Crystal & System & Theory & Remark & Result \\
\hline
isolated slab with 8 metal-atom layers built from bulk P42/nmc HfO$_{2}$ in the (100) orientation & indexing cell: 3.6 × 3.6 × 5.2 Å, supercell: 2×1, surfaces: bare & r2SCAN+rVV10 & this method missed its lab check; the film left that phase as it relaxed, and what it became depends on the search & cation interlayer relaxation Δd_1,2 vs. bulk (counted from the surface inward, top and bottom averaged) -34.9 %; cation interlayer relaxation Δd_2,3 vs. bulk (counted from the surface inward, top and bottom averaged) 38.6 %; cation interlayer relaxation Δd_3,4 vs. bulk (counted from the surface inward, top and bottom averaged) -26.9 %; cation interlayer relaxation Δd_4,5 vs. bulk (counted from the surface inward, top and bottom averaged) 33.0 % \\
a free-standing (001) film of 6 cation layers cut from non-polar orthorhombic (Pbcn) ZrO2 & indexed on a 5.0 × 5.6 × 5.2 Å cell, bare & r2SCAN+rVV10 & this method missed its lab check; the Pbcn crystal isn't quite a minimum; the film left that phase as it relaxed, and what it became depends on the search & cation interlayer relaxation Δd_1,2 vs. bulk (counted from the surface inward, top and bottom averaged) -13.1 %; cation interlayer relaxation Δd_2,3 vs. bulk (counted from the surface inward, top and bottom averaged) 7.4 %; cation interlayer relaxation Δd_3,4 vs. bulk (counted from the surface inward, top and bottom averaged) -11.4 % \\